Calculated properties

SiSe$_{2}$ [#72] by PBE+D3(BJ) → hole effective mass (harmonic mean over directions) 1.181 m_0
Ge8S3Se4Te [Pm], +4.5% shear strain between [001] and [010] by LDA → hole effective mass (harmonic mean over directions) 0.481 m_0
Ba$_{2}$ZrTiO$_{6}$ [#123] by PW91 → hole effective mass (harmonic mean over directions) 1.271 m_0
NaLuO$_{2}$ [#166] by GGA-PBEsol → hole effective mass (harmonic mean over directions) 0.936 m_0
SnMgGe$_{2}$N$_{4}$ [#8], under biaxial strain of +2.4% in the (001) plane, other dimensions fixed by GGA-PBE (remark: doubtful) → hole effective mass (harmonic mean over directions) 0.915 m_0
InB$_{7}$N$_{8}$ [#35], 2 GPa by optB86b-vdW (remark: doubtful) → hole effective mass (harmonic mean over directions) 0.706 m_0
CdBr$_{2}$, nanosheet by LDA (remark: doubtful) → hole effective mass (harmonic mean over directions) 0.868 m_0
rhombohedral KNbO3 [R3m] by GGA-PBEsol (remark: doubtful: the result may have an error that comes from the set-up or the analysis) → hole effective mass (harmonic mean over directions) 1.428 m_0